Crystal & Symmetry & Case & Functional & Remark & Result & measured \\
\hline
cubic BaSrPdAg & F-43m & neutral missing strontium atom (VSr), 32-atom cell, from the pure elements & LDA & doubtful: it includes the strain energy of another functional's geometry & formation energy 1.86 eV & - \\
stannite Cu2HgSiTe4 & I-42m & Pb substituting for Hg, 1 in 4 & rMS-RPBEl & doubtful & net spin magnetisation per cell 0.162 μ_B; highest spin moment of any atom 0.018 μ_B & - \\
Ga9NAs8 & P31m & neutral Ga vacancy (site 4 of 4), 36-atom cell, from the pure elements & r2SCAN & doubtful & formation energy 3.24 eV & - \\
rhombohedral CoNi2Al4 & R-3m & - & MACE-MPA-0 (machine-learned potential) & - & single-crystal elastic constant C44 82.85 GPa; Poisson's ratio (Hill) 0.250; longitudinal wave velocity of the polycrystalline aggregate 7.208 km s⁻¹; S-wave velocity of the polycrystalline material 4.162 km s⁻¹; ΘD (elastic) 582.6 K & - \\
tetragonal YbBi2O4Br & P4/mmm & neutral native bromine interstitial (Br_i), 32-atom cell, from the pure elements & r²SCAN+rVV10 & doubtful: it includes the strain energy of another functional's geometry & formation energy 2.32 eV & - \\
tetragonal ordered Sc0.5Al0.5N & P4mm & neutral missing aluminum atom (VAl) (site 2 of 3), 48-atom cell & PBE0 & doubtful: the moment doesn't fit the electron count, so bands are partly filled on this k-mesh & calculated widest gap in the density of states around EF 0.434 eV; calculated E_LUMO − E_HOMO 0.000 eV; net spin magnetisation per cell 2 μ_B; highest spin moment of any atom 0.504 μ_B & - \\
rhombohedral CoPt3(11-20) & R-3m & 6.8 Å film & HSE12s & - & magnetic moment 0.91 μ_B/atom & - \\
monoclinic ordered In0.25Ga0.25Al0.5N & C2/m & neutral missing nitrogen atom (VN) (next to 3 Al, 2 Ga and 1 In), 32-atom cell, from the pure elements & HSE06 & doubtful: it includes the strain energy of another functional's geometry & formation energy 3.79 eV & - \\
gamma-magnesium orthogermanate & - & substitutional bismuth on the germanium site (BiGe), 1 in 8 & PBEsol & - & net spin magnetisation per cell 1 μ_B; highest spin moment of any atom 0.169 μ_B & - \\
tetragonal Co2Ni(001) & I41/amd & 10.3 Å film & PBEsol+DMFT & - & largest paramagnetic-state d-shell local moment at long times 1.569 μ_B; maximum instantaneous local moment of a d shell 1.855 μ_B; quasiparticle mass enhancement factor m*/mb 3.140 & - \\
TaRh & Pmma & W substituting for Ta (site 1 of 2), 1 in 12 & HSE06 & - & N(E) within ~0.4 eV of EF 0.592 states/eV per atom & - \\
rhombohedral MgBiO3 & R-3 & - & PBEsol & - & formation enthalpy -1.67 eV atom⁻¹ & - \\
hexagonal Ti6ZnBi & P-6m2 & substitutional silver on the bismuth site (AgBi), 1 in 6 & PET-OMat-S (machine-learned potential) & - & substitutional energy 0.70 eV & - \\
tetragonal ordered LaIn0.2Al0.8 & P4/mmm & - & vdW-DF-cx & - & N(E) within ~0.4 eV of EF 0.608 states/eV per atom & - \\
L12 TaIr3 & - & - & MS-PBEl & doubtful: it includes the strain energy of another functional's geometry & formation enthalpy -0.71 eV atom⁻¹ & - \\
triclinic InSb3S2Te4 & P1 & neutral missing tellurium atom (VTe) (next to 1 S, 3 Sb and 2 Te), 30-atom cell, from the pure elements & optB86b-vdW & doubtful: it includes the strain energy of another functional's geometry & formation energy 1.27 eV & - \\
pyroxene-type BiGaO3 & - & substitutional arsenic on the bismuth site (AsBi), 1 in 8 & PBEsol & - & substitutional energy 0.52 eV & - \\
cubic ThNiPb & F-43m & - & PBEsol & - & volume 23.6 Å^3/atom & - \\
rock-salt silver chloride(001) & - & 16.3 Å film & r2SCAN & - & valence band maximum below the vacuum level 5.69 eV & AgCl (Fm-3m): ionisation energy = 7.55 eV (UPS) \\
tetragonal TiTaMo2(110) & P4mm & 4.4 Å film & r²SCAN+SOC & - & calculated energy gap 0.00 eV & - \\
tetragonal RbSrSb(100) & P4/nmm & 8.4 Å film & vdW-DF2 & - & E_vac − E_CBM 2.44 eV & - \\
trigonal Li2SrSe2(11-20) & P-3m1 & 12.9 Å film & r2SCAN & - & valence band maximum below the vacuum level 5.00 eV & - \\
MgSc2Ni & P4/mmm & (110) surface, 6.8 Å film & PBEsol & - & work function Φ 3.43 eV & - \\
monoclinic ordered Sc0.25In0.5Ga0.25N & Cm & substitutional cadmium on the scandium site (CdSc), 1 in 4 & r2SCAN & - & substitutional energy 6.12 eV & - \\
tetragonal MnNi2Al3(110) & P4/mmm & 7.9 Å film & LDA & doubtful: it includes the strain energy of another functional's geometry & E_surf 2.08 J m⁻² & - \\
Ga8N5P3 & P3m1 & Se substituting for N (site 1 of 5), 1 in 15 & LDA & - & calculated E_LUMO − E_HOMO 0.000 eV & - \\
tetragonal RhAu2Zn3 & P4/mmm & - & PBEsol & - & compression modulus 156 GPa & - \\
orthorhombic Mg2PbSnSe4 & Pmm2 & neutral missing selenium atom (VSe) (site 2 of 4), 32-atom cell & HSE06 & - & calculated widest gap in the density of states around EF 0.709 eV; calculated E_LUMO − E_HOMO 0.709 eV & - \\
orthorhombic Fe5Ni6Cu & Cmmm & - & SevenNet-l3i5 (machine-learned potential) & - & formation enthalpy -0.06 eV atom⁻¹ & - \\
half-Heusler ScNiBi & - & - & sX-LDA & - & calculated energy gap 0.00 eV & - \\
MnCu3Al4 & P4/mmm & neutral Cu vacancy (next to 8 Al, 5 Cu and 1 Mn), 32-atom cell & PBEsol & - & N(E) within ~0.4 eV of EF 0.436 states/eV per atom; spin polarization near the Fermi level -35.74 %; net spin magnetisation per cell 5.284 μ_B; highest spin moment of any atom 1.441 μ_B & - \\
orthorhombic V7Al & Cmmm & - & PBEsol & - & N(E) within ~0.4 eV of EF 1.217 states/eV per atom & - \\